At the GGA-PBEsol level, PtSiTi (F-43m) (under 2 GPa) (remark: without LO-TO splitting) shows a highest zone-center phonon of 302 cm⁻¹.

According to r²SCAN, V5Pb (Cmmm) (remark: without LO-TO splitting) has a highest zone-center phonon of 320 cm⁻¹.

According to GGA-PBEsol, CN$_{3}$Nb$_{2}$W$_{2}$ (Pmm2) (remark: without LO-TO splitting) has a highest zone-center phonon of 639 cm⁻¹.

According to GGA-PBEsol, AuZn$_{4}$Zr (P6/mmm) (remark: without LO-TO splitting) has a highest zone-center phonon of 227 cm⁻¹.

At the r2SCAN+D3(BJ)-ATM level, elpasolite AlH$_{6}$K$_{2}$Li (+1.6% (001) biaxial strain, out-of-plane dimension fixed) (remark: without LO-TO splitting) shows a highest zone-center phonon of 1512 cm⁻¹.

According to GGA-PBEsol, Cu$_{6}$S$_{4}$Se$_{4}$SnW (Imm2) (+2.4% (010) biaxial strain, out-of-plane dimension fixed) (remark: without LO-TO splitting) has a highest zone-center phonon of 425 cm⁻¹.

According to MACE-MPA-0 (machine-learned potential), YRhAu2 (I4/mmm) (remark: without LO-TO splitting) has a highest zone-center phonon of 168 cm⁻¹.

According to PET-OMAD-S (machine-learned potential), Al$_{3}$Nb$_{2}$Pt (Cmmm) (-1% (001) biaxial strain) (remark: without LO-TO splitting) has a highest zone-center phonon of 349 cm⁻¹.

At the r2SCAN+rVV10 level, MoS$_{4}$Te (P2/m) (+2% (100) biaxial strain) (remark: without LO-TO splitting) shows a highest zone-center phonon of 304 cm⁻¹.

According to r2SCAN+D3(BJ)-ATM, cubic double perovskite Ba$_{2}$O$_{6}$ScTa (remark: without LO-TO splitting) has a highest zone-center phonon of 820 cm⁻¹.

According to r²SCAN, Cd4Zn2STe5 (P3m1) (remark: without LO-TO splitting) has a highest zone-center phonon of 278 cm⁻¹.

At the r²SCAN level, Co$_{6}$HfSn$_{3}$Zr$_{2}$ (Immm) (remark: without LO-TO splitting) shows a highest zone-center phonon of 235 cm⁻¹.

At the GFN1-xTB (tight binding) level, Nb (Fddd) (remark: doubtful: it relaxed to a cell whose proportions differ from the given one's by over 8%; without LO-TO splitting) shows a highest zone-center phonon of 133 cm⁻¹.

At the MACE-MPA-0 (machine-learned potential) level, Hg$_{2}$SSe$_{2}$Zn (Imm2) (remark: without LO-TO splitting) shows a highest zone-center phonon of 234 cm⁻¹.

At the r²SCAN level, La2PdSi3 (Pmm2) (remark: without LO-TO splitting) shows a highest zone-center phonon of 397 cm⁻¹.

At the MACE-MPA-0 (machine-learned potential) level, Hf$_{4}$O (Pm-3m) (remark: without LO-TO splitting) shows a highest zone-center phonon of 367 cm⁻¹.